Simulation summary

Mg3RuPd2In2Ge (space group Amm2)
functional: PBEsol
cell volume per atom: 17.4 Å³ per atom

SnGe3Si12 (space group Cm)
functional: HISS
computed width of the largest electronic gap close to EF: 0.611 eV
computed electronic gap between occupied and empty levels: 0.611 eV